First-principles data

NiPdTeO6 [#102] by r2SCAN+U => spacing between the uppermost valence band and the next one of like spin 0.00 eV
barium indium titanium telluride (Ba2InTiTe5) [#36] by r2SCAN+rVV10 => spacing between the uppermost valence band and the next one of like spin 0.00 eV
CaIrAsO6 [#163] by r²SCAN => spacing between the uppermost valence band and the next one of like spin 0.49 eV
half-Heusler GdPdBi by r2SCAN+rVV10 => spacing between the uppermost valence band and the next one of like spin 0.00 eV
CsPuO2(CO3) [#194] by r²SCAN => spacing between the uppermost valence band and the next one of like spin 0.00 eV
Sr2BiOsO6 [C2/m] by r²SCAN => spacing between the uppermost valence band and the next one of like spin 0.03 eV
rubidium americium chloride (Rb2AmCl6) [#87] by r2SCAN+rVV10 => spacing between the uppermost valence band and the next one of like spin 0.03 eV
CsCuTcBr6 [P312] by r2SCAN+rVV10 => spacing between the uppermost valence band and the next one of like spin 0.02 eV
rubidium copper plutonium sulfide (Rb2Cu2PuS4) [#12] by r²SCAN => spacing between the uppermost valence band and the next one of like spin 0.00 eV
Tl4CeY3S8 [R-3m] by r2SCAN+rVV10 => spacing between the uppermost valence band and the next one of like spin 1.00 eV, E_VBM − E_VBM(opposite spin) 0.97 eV
lanthanum bismuth chromium oxide (LaBi3Cr4O12) [#6] by r2SCAN+U => spacing between the uppermost valence band and the next one of like spin 0.11 eV
calcium tungsten fluoride (CaWF5) [#14] by r2SCAN+U => spacing between the uppermost valence band and the next one of like spin 0.00 eV
Na3CoO3 [P-1] by r2SCAN+U => spacing between the uppermost valence band and the next one of like spin 0.08 eV
Sr2ZnMnO2S2 [P3m1] by r²SCAN => spacing between the uppermost valence band and the next one of like spin 0.11 eV
Pu3TeCl7 [#156] by r2SCAN+rVV10 => spacing between the uppermost valence band and the next one of like spin 0.00 eV, E_VBM − E_VBM(opposite spin) 0.94 eV
rubidium lithium copper fluoride (RbLiCuF6) [#74] by r²SCAN => spacing between the uppermost valence band and the next one of like spin 0.00 eV